Relaxed structures from a DFT study of Ni on Ti's site at the I2 stacking fault on (0001) in Ti (P63/mmc)

They can include metastable forms and reference structures, such as a clean host or a free molecule. Learned potentials proposed many of the starting structures, and made any amorphous part.

A guest at one site (NiTi119, net moment 0.2 μB), relaxed in r2SCAN:
120
Lattice="8.8077 -5.0851 0 0 10.1703 0 -1.468 -0.8475 23.2781" pbc="T T T"
Ti 5.882 -3.397 2.283
Ti 1.474 -0.853 2.289
Ti 7.326 -0.857 2.295
Ti 4.402 -0.833 2.296
Ti -0.001 1.703 2.289
Ti 2.923 1.687 2.282
Ti 5.884 1.687 2.295
Ti 1.479 4.229 2.296
Ti 7.331 4.233 2.289
Ti 4.403 4.252 2.295
Ti -0.001 6.793 2.283
Ti 2.921 6.773 2.295
Ti 4.4 -2.544 4.587
Ti 7.348 -2.548 4.618
Ti -0.003 -0.002 4.639
Ti 2.924 -0.008 4.618
Ti 5.87 -0.002 4.631
Ti 1.455 2.536 4.618
Ti 4.401 2.541 4.586
Ti 7.335 2.553 4.615
Ti -0.003 5.083 4.587
Ti 2.933 5.085 4.631
Ti 5.879 5.076 4.615
Ti 1.468 7.638 4.618
Ti 5.825 -3.368 6.904
Ti 4.382 -0.864 6.949
Ti 7.359 -0.859 6.949
Ti 2.976 1.718 6.905
Ti 5.866 1.718 6.948
Ti 1.443 4.227 6.949
Ti 4.42 4.221 6.948
Ti -0.005 6.729 6.904
Ti 2.936 6.802 6.949
Ti 1.403 -0.814 6.964
Ti -0.003 1.622 6.964
Ti 7.397 4.271 6.962
Ti 7.347 -2.56 9.246
Ti 2.91 -0.004 9.245
Ti 1.452 2.522 9.245
Ti 7.344 2.559 9.244
Ti 5.888 5.081 9.244
Ti 1.456 7.643 9.246
Ti 4.404 -2.545 9.285
Ni -0.008 -0.004 9.26
Ti 5.869 0.003 9.26
Ti 4.4 2.54 9.286
Ti -0.002 5.087 9.285
Ti 2.937 5.082 9.26
Ti 7.362 -4.25 11.559
Ti 2.991 -1.724 11.642
Ti 5.92 -1.705 11.598
Ti 1.453 0.839 11.564
Ti 4.376 0.815 11.599
Ti 7.333 0.894 11.594
Ti 2.894 3.382 11.599
Ti 5.827 3.364 11.639
Ti 0.002 3.452 11.642
Ti 4.441 5.904 11.594
Ti 1.484 5.979 11.598
Ti 0.001 8.501 11.559
Ti 5.895 -3.399 13.913
Ti 1.464 -0.842 13.891
Ti 0.003 1.689 13.891
Ti 2.919 1.686 13.918
Ti 7.35 4.244 13.892
Ti 0.004 6.805 13.913
Ti 4.418 -0.851 13.952
Ti 7.342 -0.834 13.953
Ti 5.866 1.691 13.951
Ti 4.398 4.235 13.951
Ti 1.472 4.251 13.952
Ti 2.948 6.775 13.953
Ti 7.346 -4.235 16.265
Ti 2.93 -1.685 16.279
Ti 5.869 -1.698 16.273
Ti 1.465 0.846 16.264
Ti 4.408 0.851 16.272
Ti 7.346 0.852 16.271
Ti 0.005 3.38 16.279
Ti 2.941 3.392 16.272
Ti 5.881 3.395 16.279
Ti 1.464 5.932 16.273
Ti 4.411 5.936 16.271
Ti 0.005 8.479 16.265
Ti 5.875 -3.391 18.588
Ti 1.468 -0.846 18.588
Ti 4.405 -0.848 18.595
Ti 7.342 -0.848 18.586
Ti 0.002 1.694 18.588
Ti 2.935 1.694 18.582
Ti 5.872 1.696 18.593
Ti 1.468 4.239 18.595
Ti 4.405 4.237 18.593
Ti 7.343 4.239 18.582
Ti 0.001 6.783 18.588
Ti 2.937 6.782 18.586
Ti 7.34 -4.244 20.917
Ti 2.936 -1.701 20.921
Ti 5.878 -1.691 20.92
Ti 7.34 0.841 20.916
Ti 1.474 0.851 20.915
Ti 4.398 0.851 20.919
Ti -0.005 3.393 20.921
Ti 2.936 3.384 20.919
Ti 5.879 3.394 20.921
Ti 1.474 5.936 20.92
Ti 4.398 5.937 20.916
Ti -0.005 8.478 20.917
Ti 5.871 -3.391 23.235
Ti 1.468 -0.848 23.236
Ti 4.404 -0.848 23.242
Ti 7.339 -0.849 23.248
Ti 0 1.695 23.236
Ti 2.936 1.695 23.247
Ti 5.871 1.695 23.236
Ti 1.467 4.238 23.242
Ti 4.403 4.237 23.236
Ti -0.001 6.78 23.235
Ti 2.934 6.78 23.248
Ti 7.34 4.238 23.253

A guest at one site (NiTi119), relaxed in r2SCAN:
120
Lattice="8.8077 -5.0851 0 0 10.1703 0 -1.468 -0.8475 23.2781" pbc="T T T"
Ti 5.873 -3.39 2.311
Ti 1.487 -0.841 2.308
Ti 4.385 -0.839 2.307
Ti 7.337 -0.847 2.273
Ti 0.015 1.708 2.308
Ti 5.858 1.706 2.305
Ti 1.466 4.217 2.307
Ti 4.407 4.22 2.305
Ti 7.34 4.238 2.274
Ti 0 6.781 2.311
Ti 2.935 6.777 2.273
Ti 2.934 1.694 2.358
Ti 4.395 -2.533 4.605
Ti 7.352 -2.541 4.609
Ti -0.047 -0.027 4.581
Ti 5.916 -0.026 4.582
Ti 7.325 2.543 4.608
Ti 0.004 5.073 4.605
Ti 2.936 5.137 4.582
Ti 5.865 5.072 4.608
Ti 1.476 7.637 4.609
Ti 2.935 0.067 4.697
Ti 1.525 2.509 4.697
Ti 4.349 2.511 4.685
Ti 5.867 -3.392 6.931
Ti 7.396 -0.879 6.941
Ti 1.399 -0.804 6.912
Ti 4.469 -0.81 6.912
Ti 0.003 1.614 6.912
Ti 5.856 1.616 6.913
Ti 7.281 4.203 6.94
Ti 1.533 4.276 6.912
Ti 4.327 4.263 6.913
Ti -0.004 6.777 6.931
Ti 2.936 6.845 6.941
Ni 2.936 1.695 6.971
Ti 2.935 0.026 9.147
Ti 1.49 2.529 9.147
Ti 4.388 2.534 9.163
Ti 7.363 -2.577 9.258
Ti 4.422 -2.505 9.262
Ti -0.058 -0.033 9.271
Ti 5.929 -0.035 9.273
Ti 7.313 2.508 9.259
Ti 0.042 5.082 9.262
Ti 5.828 5.08 9.259
Ti 2.934 5.152 9.273
Ti 1.449 7.665 9.258
Ti 1.477 0.853 11.53
Ti 4.398 0.85 11.532
Ti 2.935 3.383 11.532
Ti 7.327 -4.242 11.623
Ti 2.936 -1.663 11.559
Ti 5.884 -1.704 11.628
Ti 7.353 0.844 11.625
Ti 0.028 3.374 11.559
Ti 5.845 3.375 11.565
Ti 1.466 5.948 11.628
Ti 4.407 5.946 11.625
Ti -0.01 8.466 11.623
Ti 7.362 -0.855 13.945
Ti 1.47 -0.839 13.926
Ti 4.401 -0.835 13.926
Ti 0.009 1.692 13.926
Ti 2.939 1.697 13.903
Ti 5.863 1.688 13.928
Ti 1.477 4.229 13.926
Ti 4.393 4.234 13.928
Ti 7.326 4.23 13.945
Ti 2.94 6.803 13.945
Ti 5.874 -3.393 13.963
Ti -0.002 6.783 13.963
Ti 7.346 -4.236 16.28
Ti 2.936 -1.693 16.27
Ti 5.87 -1.69 16.274
Ti 7.336 0.848 16.281
Ti 1.473 0.85 16.262
Ti 4.4 0.851 16.267
Ti 0.002 3.389 16.27
Ti 2.937 3.385 16.267
Ti 5.871 3.39 16.265
Ti 1.471 5.929 16.274
Ti 4.402 5.929 16.281
Ti 0.004 8.48 16.28
Ti 5.873 -3.385 18.599
Ti 7.338 -0.851 18.597
Ti 1.469 -0.839 18.593
Ti 4.409 -0.848 18.591
Ti 0.007 1.692 18.593
Ti 2.932 1.693 18.593
Ti 5.87 1.699 18.593
Ti 1.47 4.242 18.591
Ti 4.406 4.234 18.593
Ti 7.335 4.235 18.593
Ti 0.005 6.778 18.599
Ti 2.932 6.78 18.597
Ti 7.342 -4.237 20.922
Ti 2.934 -1.694 20.921
Ti 5.871 -1.694 20.93
Ti 1.469 0.848 20.937
Ti 4.402 0.85 20.921
Ti 7.34 0.848 20.926
Ti 0 3.388 20.921
Ti 2.937 3.387 20.921
Ti 5.874 3.392 20.928
Ti 1.468 5.931 20.93
Ti 4.404 5.932 20.926
Ti 0.002 8.477 20.922
Ti 2.945 -3.381 23.249
Ti 5.875 -3.403 23.249
Ti -1.458 -0.842 23.244
Ti 4.394 -0.842 23.242
Ti 5.869 1.683 23.248
Ti -1.455 4.241 23.249
Ti 1.468 4.226 23.242
Ti 4.392 4.241 23.248
Ti -0.009 6.79 23.249
Ti 1.468 -0.85 23.257
Ti -0.002 1.696 23.257
Ti 2.938 1.696 23.258

A guest at one site (NiTi119), relaxed in r2SCAN:
120
Lattice="8.8077 -5.0851 0 0 10.1703 0 -1.468 -0.8475 23.2781" pbc="T T T"
Ti 0 0 0.043
Ti 5.835 -3.369 2.266
Ti 7.339 -0.872 2.294
Ti 4.384 -0.835 2.294
Ti 2.972 1.716 2.267
Ti 5.893 1.706 2.294
Ti 1.469 4.214 2.294
Ti 4.424 4.25 2.294
Ti 0 6.738 2.266
Ti 2.914 6.791 2.294
Ti 1.419 -0.82 2.357
Ti -0.001 1.639 2.357
Ti 7.388 4.265 2.356
Ti 7.289 -2.593 4.597
Ti 4.36 -2.519 4.591
Ni -0.001 -0.001 4.604
Ti 5.871 0 4.596
Ti 2.915 0.067 4.598
Ti 1.516 2.491 4.598
Ti 7.409 2.527 4.597
Ti 4.446 2.567 4.591
Ti -0.001 5.035 4.591
Ti 2.936 5.085 4.596
Ti 5.893 5.153 4.597
Ti 1.399 7.609 4.597
Ti 1.417 -0.819 6.845
Ti -0.001 1.636 6.845
Ti 7.388 4.265 6.848
Ti 5.829 -3.367 6.933
Ti 7.344 -0.863 6.911
Ti 4.387 -0.845 6.91
Ti 2.977 1.719 6.933
Ti 5.881 1.707 6.91
Ti 1.461 4.222 6.91
Ti 4.419 4.24 6.91
Ti -0.001 6.731 6.933
Ti 2.924 6.792 6.911
Ti 7.353 -2.547 9.244
Ti 0 0 9.173
Ti 2.925 -0.011 9.243
Ti 5.87 -0.001 9.231
Ti 1.453 2.539 9.243
Ti 7.335 2.556 9.244
Ti 2.934 5.084 9.231
Ti 5.881 5.075 9.244
Ti 1.471 7.641 9.244
Ti 4.406 -2.546 9.267
Ti 4.399 2.54 9.267
Ti -0.002 5.089 9.267
Ti 7.341 -4.238 11.589
Ti 2.937 -1.694 11.606
Ti 5.878 -1.692 11.599
Ti 1.468 0.848 11.587
Ti 4.404 0.843 11.6
Ti 7.337 0.851 11.598
Ti 0.002 3.39 11.606
Ti 2.933 3.393 11.6
Ti 5.873 3.391 11.607
Ti 1.473 5.936 11.599
Ti 4.405 5.929 11.598
Ti 0 8.477 11.589
Ti 5.876 -3.391 13.939
Ti 1.467 -0.845 13.938
Ti 4.407 -0.848 13.947
Ti 7.341 -0.845 13.944
Ti 0.002 1.694 13.938
Ti 2.934 1.694 13.938
Ti 5.871 1.695 13.945
Ti 1.469 4.241 13.947
Ti 4.403 4.237 13.945
Ti 7.342 4.239 13.938
Ti 0.001 6.785 13.939
Ti 2.938 6.78 13.944
Ti 7.341 -4.239 16.281
Ti 2.936 -1.695 16.282
Ti 5.873 -1.695 16.282
Ti 1.469 0.848 16.278
Ti 4.403 0.849 16.281
Ti 7.341 0.847 16.278
Ti 0 3.39 16.282
Ti 2.936 3.389 16.281
Ti 5.875 3.392 16.284
Ti 1.469 5.934 16.282
Ti 4.404 5.934 16.278
Ti 0 8.477 16.281
Ti 5.873 -3.391 18.599
Ti 1.468 -0.848 18.599
Ti 4.404 -0.847 18.604
Ti 7.341 -0.847 18.6
Ti 0 1.695 18.599
Ti 2.936 1.695 18.601
Ti 5.871 1.696 18.599
Ti 1.468 4.238 18.604
Ti 4.404 4.237 18.599
Ti 7.34 4.238 18.609
Ti 0 6.782 18.599
Ti 2.937 6.78 18.6
Ti 7.34 -4.241 20.936
Ti 2.934 -1.69 20.933
Ti 5.869 -1.7 20.932
Ti 1.465 0.846 20.925
Ti 4.409 0.847 20.933
Ti 7.339 0.851 20.924
Ti 0.003 3.386 20.933
Ti 2.938 3.395 20.933
Ti 5.875 3.392 20.936
Ti 1.462 5.932 20.932
Ti 4.406 5.931 20.924
Ti -0.003 8.477 20.936
Ti 7.34 -0.846 23.237
Ti 2.934 1.694 23.238
Ti 2.938 6.779 23.237
Ti 5.889 -3.398 23.254
Ti 1.452 -0.858 23.255
Ti 4.404 -0.848 23.264
Ti -0.017 1.687 23.255
Ti 5.871 1.714 23.254
Ti 1.468 4.238 23.264
Ti 4.42 4.227 23.254
Ti 0.001 6.799 23.254

A guest at one site (NiTi119), relaxed in r2SCAN:
120
Lattice="8.8077 -5.0851 0 0 10.1703 0 -1.468 -0.8475 23.2781" pbc="T T T"
Ti 2.935 0.056 0.031
Ti 1.516 2.514 0.031
Ti 4.355 2.515 0.03
Ti 5.871 -3.39 2.281
Ti 7.38 -0.87 2.279
Ti 1.422 -0.793 2.28
Ti 4.45 -0.794 2.28
Ti 0.024 1.628 2.28
Ti 5.846 1.628 2.28
Ni 2.936 1.695 2.28
Ti 4.333 4.249 2.28
Ti 7.299 4.214 2.278
Ti 1.537 4.25 2.28
Ti 0 6.78 2.281
Ti 2.936 6.826 2.279
Ti 2.935 0.055 4.518
Ti 1.516 2.514 4.518
Ti 4.355 2.515 4.519
Ti 7.359 -2.553 4.58
Ti 4.402 -2.52 4.581
Ti -0.039 -0.023 4.606
Ti 5.909 -0.023 4.606
Ti 7.318 2.531 4.58
Ti 0.019 5.072 4.581
Ti 2.935 5.129 4.606
Ti 5.851 5.072 4.58
Ti 1.468 7.65 4.58
Ti 2.934 1.694 6.839
Ti 5.871 -3.391 6.897
Ti 1.483 -0.84 6.905
Ti 4.386 -0.841 6.906
Ti 7.337 -0.847 6.921
Ti 0.014 1.704 6.905
Ti 5.857 1.704 6.906
Ti 1.465 4.219 6.906
Ti 4.404 4.22 6.906
Ti 7.34 4.238 6.92
Ti -0.001 6.78 6.897
Ti 2.935 6.777 6.921
Ti 4.406 -2.543 9.25
Ti 7.338 -2.545 9.249
Ti 2.935 0 9.247
Ti 1.467 2.542 9.247
Ti 4.403 2.542 9.247
Ti 7.34 2.539 9.25
Ti 0.001 5.087 9.25
Ti 5.869 5.087 9.25
Ti 1.465 7.628 9.249
Ti -0.002 -0.001 9.257
Ti 5.873 -0.001 9.258
Ti 2.936 5.087 9.258
Ti 7.341 -4.237 11.605
Ti 2.936 -1.692 11.603
Ti 5.872 -1.695 11.605
Ti 1.469 0.848 11.603
Ti 4.405 0.848 11.603
Ti 7.341 0.848 11.607
Ti 0.003 3.389 11.603
Ti 2.937 3.391 11.603
Ti 5.87 3.389 11.602
Ti 1.468 5.933 11.605
Ti 4.405 5.933 11.607
Ti 0.001 8.476 11.605
Ti 1.469 -0.846 13.949
Ti 4.405 -0.848 13.946
Ti 0.002 1.695 13.949
Ti 2.936 1.695 13.948
Ti 5.873 1.696 13.949
Ti 1.468 4.239 13.946
Ti 4.405 4.238 13.949
Ti 7.339 4.237 13.947
Ti 5.873 -3.389 13.951
Ti 7.341 -0.848 13.95
Ti 0.002 6.781 13.951
Ti 2.936 6.781 13.95
Ti 7.341 -4.237 16.286
Ti 2.936 -1.694 16.286
Ti 5.872 -1.694 16.287
Ti 1.469 0.848 16.295
Ti 4.404 0.849 16.286
Ti 7.34 0.848 16.291
Ti 0 3.39 16.286
Ti 2.937 3.39 16.286
Ti 5.874 3.391 16.287
Ti 1.469 5.933 16.287
Ti 4.404 5.933 16.291
Ti 0.001 8.476 16.286
Ti 5.874 -3.395 18.609
Ti 1.468 -0.844 18.611
Ti 4.401 -0.846 18.6
Ti 7.345 -0.847 18.609
Ti 0.003 1.694 18.611
Ti 2.934 1.694 18.611
Ti 5.87 1.691 18.609
Ti 1.468 4.235 18.6
Ti 4.399 4.239 18.609
Ti 7.343 4.24 18.602
Ti -0.003 6.784 18.609
Ti 2.939 6.784 18.609
Ti 7.355 -4.227 20.938
Ti 2.919 -1.687 20.938
Ti 5.871 -1.694 20.922
Ti 7.34 0.848 20.949
Ti 4.389 0.858 20.938
Ti -0.001 3.371 20.938
Ti 2.938 3.372 20.938
Ti 5.874 3.391 20.922
Ti 1.468 5.931 20.922
Ti 4.404 5.933 20.949
Ti 0.017 8.483 20.938
Ti 1.467 0.847 21
Ti 2.936 -3.365 23.249
Ti 5.893 -3.402 23.25
Ti 4.44 -0.868 23.222
Ti 5.85 1.682 23.25
Ti -1.446 4.225 23.249
Ti 4.382 4.225 23.25
Ti 7.303 4.216 23.222
Ti 1.468 4.279 23.222
Ti 0 6.805 23.25

A guest at one site (NiTi119), relaxed in r2SCAN:
120
Lattice="8.8077 -5.0851 0 0 10.1703 0 -1.468 -0.8475 23.2781" pbc="T T T"
Ti 1.421 -0.82 2.206
Ti 0 1.64 2.206
Ti 7.387 4.265 2.207
Ti 5.835 -3.369 2.292
Ti 7.341 -0.871 2.265
Ti 4.383 -0.837 2.265
Ti 2.973 1.717 2.291
Ti 5.893 1.708 2.265
Ti 1.467 4.214 2.265
Ti 4.425 4.249 2.265
Ti 0 6.738 2.292
Ti 2.916 6.793 2.265
Ti 0 0 4.511
Ti 7.355 -2.55 4.573
Ti 4.404 -2.544 4.591
Ti 2.921 -0.01 4.573
Ti 5.871 -0.001 4.564
Ti 1.452 2.535 4.573
Ti 4.403 2.542 4.591
Ti 7.338 2.558 4.573
Ti -0.001 5.086 4.591
Ti 2.935 5.085 4.564
Ti 5.884 5.075 4.573
Ti 1.469 7.645 4.573
Ti 5.875 -3.392 6.919
Ti 7.335 -0.852 6.912
Ti 1.467 -0.847 6.909
Ti 4.401 -0.843 6.912
Ti -0.001 1.694 6.909
Ti 2.932 1.693 6.919
Ti 5.876 1.693 6.912
Ti 1.47 4.233 6.912
Ti 4.404 4.242 6.912
Ti 7.339 4.237 6.908
Ti 0 6.783 6.919
Ti 2.93 6.778 6.912
Ti -0.002 -0.001 9.245
Ti 4.405 -2.544 9.258
Ti 7.339 -2.543 9.259
Ti 2.935 0 9.258
Ti 5.87 -0.001 9.254
Ti 1.467 2.542 9.258
Ti 4.401 2.541 9.259
Ti 7.338 2.542 9.258
Ti -0.001 5.086 9.258
Ti 2.934 5.085 9.254
Ti 5.871 5.084 9.258
Ti 1.468 7.627 9.259
Ti 7.341 -4.24 11.611
Ti 2.938 -1.696 11.613
Ti 5.872 -1.694 11.612
Ti 1.468 0.847 11.607
Ti 4.404 0.848 11.612
Ti 7.34 0.847 11.608
Ti 0 3.393 11.613
Ti 2.936 3.39 11.612
Ti 5.872 3.39 11.614
Ti 1.469 5.933 11.612
Ti 4.404 5.933 11.608
Ti -0.001 8.477 11.611
Ti 5.874 -3.391 13.953
Ti 1.467 -0.847 13.954
Ti 4.404 -0.847 13.96
Ti 7.341 -0.845 13.955
Ti 0 1.694 13.954
Ti 2.935 1.695 13.954
Ti 5.872 1.695 13.954
Ti 1.469 4.238 13.96
Ti 4.404 4.238 13.954
Ti 7.34 4.238 13.961
Ti 0 6.782 13.953
Ti 2.938 6.78 13.955
Ti 7.34 -4.241 16.3
Ti 2.934 -1.69 16.295
Ti 5.869 -1.699 16.295
Ti 1.466 0.846 16.287
Ti 4.41 0.847 16.295
Ti 7.34 0.851 16.287
Ti 0.004 3.386 16.295
Ti 2.938 3.395 16.295
Ti 5.875 3.392 16.299
Ti 1.463 5.932 16.295
Ti 4.407 5.931 16.287
Ti -0.003 8.477 16.3
Ti 5.889 -3.398 18.614
Ti 1.454 -0.857 18.614
Ti 4.404 -0.848 18.625
Ti 7.34 -0.845 18.597
Ti -0.015 1.687 18.614
Ti 2.935 1.695 18.598
Ti 5.871 1.713 18.613
Ti 1.468 4.238 18.625
Ti 4.419 4.228 18.613
Ti 0.002 6.799 18.614
Ti 2.938 6.779 18.597
Ti 7.34 4.238 18.678
Ti 2.915 -1.684 20.933
Ti 5.873 -1.719 20.933
Ti 7.34 0.805 20.904
Ti 1.505 0.869 20.905
Ti 4.425 0.861 20.933
Ti -0.001 3.367 20.933
Ti 2.958 3.402 20.933
Ti 1.448 5.946 20.933
Ti 4.367 5.954 20.904
Ti 7.34 -4.295 20.994
Ti 5.921 3.418 20.992
Ti -0.05 8.504 20.994
Ti 5.827 -3.444 23.234
Ti 7.339 -0.892 23.235
Ti 1.443 -0.782 23.234
Ti 4.404 -0.847 23.235
Ti 0.044 1.64 23.234
Ti 2.976 1.718 23.235
Ti 5.943 1.685 23.234
Ti 1.468 4.238 23.235
Ni 7.34 4.238 23.243
Ti 4.431 4.304 23.234
Ti -0.069 6.769 23.234
Ti 2.897 6.802 23.235
